Calculated properties

We ran rev-vdW-DF2 on a sheet of PdF4 (space group Cmce) (1 layer) and found that its density of states within about 0.2 eV of the Fermi energy is 0.595 states/eV per atom. We ran r²SCAN on the (1 0 1) facet of Hf1 Zn1 Zr4 (space group P4/mmm) (d_slab = 12.2 Å) and found that its density of states within about 0.2 eV of the Fermi energy is 1.261 states/eV per atom. When the (10-10) facet of ruthenium monoboride (space group P63/mmc) (d_slab = 12.3 Å) is calculated with HSE, the density of states within about 0.2 eV of the Fermi energy is 0.280 states/eV per atom. We ran HISS on a thin (110)-oriented layer of platinum silicide (~8 Å thick, outermost Si replaced by Ge) and found that its density of states within about 0.2 eV of the Fermi energy is 0.227 states/eV per atom. When BaSr3Zn2 (space group P4mm) is calculated with BEEF-vdW, the density of states within about 0.2 eV of the Fermi energy is 0.872 states/eV per atom. When the (11-20) surface of AgCu (space group R-3m) (8.3 Å film) is calculated with HSE (remark: doubtful), the density of states within about 0.2 eV of the Fermi energy is 0.195 states/eV per atom. When a 2D form of Cu2 Sb2 Se5 (space group C2/m) (2-layer) is calculated with rVV10, the density of states within about 0.2 eV of the Fermi energy is 0.588 states/eV per atom. We ran r²SCAN on the (11-20) surface of IrPtTe6 (space group R-3) (13.1 Å film) and found that its density of states within about 0.2 eV of the Fermi energy is 0.451 states/eV per atom. We ran MS-B86bl on the (1 1 0) facet of Ge4 La1 Ni2 Y1 (space group Amm2) (d_slab = 5.9 Å) and found that its density of states within about 0.2 eV of the Fermi energy is 0.474 states/eV per atom. When the (1 1 0) facet of Cr1 Fe1 Nb1 Ta1 (space group P4mm) (d_slab = 8.6 Å) is calculated with HISS, the density of states within about 0.2 eV of the Fermi energy is 0.499 states/eV per atom, the spin polarization near the Fermi level is 2.06 % and the largest atomic spin magnetic moment is 3.416 μB. We ran HSE06+D3(BJ) on a 2D form of Hf3 S4 Te2 (space group C2/m) (2-layer) and found that its density of states within about 0.2 eV of the Fermi energy is 0.057 states/eV per atom. We ran GGA-PBEsol on the (0 0 1) facet of B3 Ta1 Ti1 (space group Cmcm) (d_slab = 10.7 Å) and found that its density of states within about 0.2 eV of the Fermi energy is 0.296 states/eV per atom. When the (1 0 0) facet of Al5 Fe2 Ti1 (space group I4/mmm) (d_slab = 9.8 Å) is calculated with r2SCAN+rVV10, the density of states within about 0.2 eV of the Fermi energy is 0.436 states/eV per atom, the spin polarization near the Fermi level is -23.73 % and the largest atomic spin magnetic moment is 2.674 μB. We ran GGA-PBEsol on Nb1 Ta7 (space group I4/mmm) and found that its density of states within about 0.2 eV of the Fermi energy is 1.347 states/eV per atom. When the (010) surface of RhNiCu2 (space group C2/m) (6.4 Å film) is calculated with BLYP, the density of states within about 0.2 eV of the Fermi energy is 1.223 states/eV per atom, the spin polarization near the Fermi level is -40.53 % and the largest atomic spin magnetic moment is 0.713 μB. We ran PBEsol+SOC on the (0 0 1) facet of NaCl-type plutonium monoantimonide (d_slab = 12.3 Å) and found that its density of states within about 0.2 eV of the Fermi energy is 3.644 states/eV per atom, its largest atomic spin magnetic moment is 4.702 μB and its highest atom-resolved orbital moment m_L in absolute value is 3.040 μB. We ran LDA on the (1 1 0) facet of Nb1 Ti1 V1 (space group P4/nmm) (d_slab = 6.7 Å) and found that its density of states within about 0.2 eV of the Fermi energy is 1.595 states/eV per atom. We ran HSE on Ag1 Au3 Zn4 (space group R-3m) and found that its density of states within about 0.2 eV of the Fermi energy is 0.210 states/eV per atom. We ran r2SCAN+D3(BJ) on the (001) surface of Sr4Ag (space group I4/m) (6.0 Å film) (remark: doubtful) and found that its density of states within about 0.2 eV of the Fermi energy is 1.118 states/eV per atom. When the (1 0 0) facet of Rh1 Si2 Ti2 (space group P4/mbm) (d_slab = 9.1 Å) is calculated with HSE, the density of states within about 0.2 eV of the Fermi energy is 0.375 states/eV per atom. When the (001) surface of Ti3MoPt (space group Cmcm) (8.8 Å film) is calculated with HSE, the density of states within about 0.2 eV of the Fermi energy is 0.510 states/eV per atom. When the (1 1 0) facet of P2 Sc1 Zr1 (space group P4/mmm) (d_slab = 10.5 Å) is calculated with LDA+SOC, the density of states within about 0.2 eV of the Fermi energy is 0.295 states/eV per atom. When the (1 1 0) facet of Au3 Ni1 Pd2 Sn6 (space group C2/m) (d_slab = 12.1 Å) is calculated with HSE, the density of states within about 0.2 eV of the Fermi energy is 0.412 states/eV per atom. When the (1 0 0) facet of Al2 Cu1 Pd6 (space group Fmmm) (d_slab = 8.0 Å) is calculated with GGA-PBEsol, the density of states within about 0.2 eV of the Fermi energy is 0.331 states/eV per atom.